Computed values

Crystal & System & Functional & Remark & Result \\
\hline
C₃≡Si• defect near the nitrided SiO$_{2}$/4H-SiC interface on the (0001) and (000-1) faces & 0.7 Å into the 4H-SiC from interface 1, the Si face, (0001), of 4H-SiC against nitrided SiO2, total charge 0, reaction: Si• + HCl → Si-Cl + H & RPBE + transition-state theory with a kT/h prefactor & one path at one site in one model; not checked against measurements & common logarithm of the forward rate coefficient in s⁻¹, with zero-point correction, at 125 °C 10.6; common logarithm of the forward rate coefficient in s⁻¹, with zero-point correction, at 400 °C 11.7; log10 k$_{r}$ (s⁻¹, ZPE-corrected, T = 125 °C) 7.1; log10 k$_{r}$ (s⁻¹, ZPE-corrected, T = 400 °C) 9.7 \\
a Si dangling bond (backed by two O and one Si) near the interface of SiO2 on Si(111) & 1.4 Å into the amorphous SiO2 from interface 1, total charge 0, reaction: Si-H + H2O → Si-OH + H2 & RPBE + transition-state theory with a kT/h prefactor & one path at one site in one model; not checked against measurements & common logarithm of the forward rate coefficient in s⁻¹, with zero-point correction, at 125 °C -5.2; common logarithm of the forward rate coefficient in s⁻¹, with zero-point correction, at 400 °C 2.4; log10 k$_{r}$ (s⁻¹, ZPE-corrected, T = 125 °C) -11.7; log10 k$_{r}$ (s⁻¹, ZPE-corrected, T = 400 °C) -1.4 \\
Ge dangling bond back-bonded to three Ge atoms near the GeO$_{2}$/Ge(001) interface & 1.5 Å into the Ge from interface 2, total charge 0, reaction: Ge• + H2O → Ge-OH + H & RPBE + transition-state theory with a kT/h prefactor & one path at one site in one model; more than one step, with one saddle converged; no saddle lies above both ends; not checked against measurements & common logarithm of the forward rate coefficient in s⁻¹, with zero-point correction, at 125 °C -7.1; common logarithm of the forward rate coefficient in s⁻¹, with zero-point correction, at 400 °C 1.3 \\
Si dangling bond backed by two Si and one Ge near the SiO$_{2}$/Si$_{0.5}$Ge$_{0.5}$(001) interface, with the Si$_{0.5}$Ge$_{0.5}$ strained to Si & 0.8 Å into the Si0.5Ge0.5 from interface 2, total charge 0, reaction: Si-H + HF → Si-F + H2 & HSE06 + transition-state theory with a kT/h prefactor & one path at one site in one model; the reactants have a lower arrangement; not checked against measurements & common logarithm of the forward rate coefficient in s⁻¹, with zero-point correction, at 125 °C -4.4; common logarithm of the forward rate coefficient in s⁻¹, with zero-point correction, at 400 °C 2.9 \\